{"formula": "Mn3FeCr2(PO4)6", "sg": "P1", "xc": "r²SCAN+U", "C44 [GPa]": 53.1, "C55 [GPa]": 41.9, "C66 [GPa]": 56.2, "C14 [GPa]": -8.4, "C15 [GPa]": -6.9, "C16 [GPa]": -3.7}
{"formula": "ScO6P", "sg": "P21/c, monoclinic", "xc": "r²SCAN", "C46 [GPa]": 1.9}
{"formula": "InTeF", "sg": "P21/m, monoclinic", "xc": "r²SCAN+rVV10", "electron effective mass along b [m₀]": 0.22, "effective electron mass at 4° to the ab-plane normal [m₀]": 0.35, "effective mass of electrons at an angle of 4° to the crystallographic a axis [m₀]": 0.99}
{"formula": "AgCrTe2", "sg": "R3m", "xc": "r²SCAN+rVV10", "G [GPa]": 20.2, "E-modulus [GPa]": 54.5, "Poisson's coefficient ν": 0.35, "mass per unit volume [g/cm3]": 6.67, "B [GPa]": 57.9, "universal anisotropic index": 0.62}
{"formula": "CdBi2O4", "sg": "I41/amd, tetragonal", "xc": "r²SCAN", "G [GPa]": 19.8, "E-modulus [GPa]": 49.6, "Poisson's coefficient ν": 0.25, "mass per unit volume [g/cm3]": 7.96, "B [GPa]": 32.5, "universal anisotropic index": 0.45}
{"formula": "MgNa2Se2", "sg": "Ibam, orthorhombic", "xc": "r²SCAN+rVV10", "mh* (∥ c) [m₀]": 0.77, "b-axis hole effective mass [m₀]": 2.0, "hole eff. mass (a direction) [m₀]": 5.5}
{"formula": "OsTh2I2", "sg": "R-3m, rhombohedral", "xc": "r²SCAN+rVV10", "calculated electronic band gap Eg with SOC included [eV]": 0.00}
{"formula": "GaBaPO", "sg": "P3m1, trigonal", "xc": "r²SCAN", "calculated dE_g^dir/d ln V [eV]": -5.29, "B [GPa]": 66.2}
{"formula": "ZnAu5Ag2", "sg": "I4/mmm, tetragonal", "xc": "r²SCAN", "C11 [GPa]": 155, "C12 [GPa]": 125, "C13 [GPa]": 125, "C33 [GPa]": 160, "C44 [GPa]": 34.6, "C66 [GPa]": 31.8}
{"formula": "Pd2AuF11", "sg": "Ibam", "xc": "r²SCAN+rVV10", "average Bader volume per Pd atom [Å³]": 10.6, "average Bader volume per Au atom [Å³]": 20.0, "average Bader volume per F atom [Å³]": 14.7}
{"formula": "K3AmSi2O7", "sg": "Cmcm", "xc": "r²SCAN", "nearest-neighbour bond length d(Si–O) [Å]": 1.62, "nearest-neighbour bond length d(Am–O) [Å]": 2.35, "nearest-neighbour bond length d(K–O) [Å]": 2.74}
{"formula": "MnMg4S5", "sg": "C2/m, monoclinic", "xc": "r²SCAN", "cell volume per atom [Å3/atom]": 17.6}